First-principles data

At the r2SCAN level, V₂PtC in P6₃/mmc shows a net spin moment of 0.0 Bohr magnetons per atom.

According to HSE06, monoclinic SrBiO₃ has a computed Eg^dir of 2.02 eV.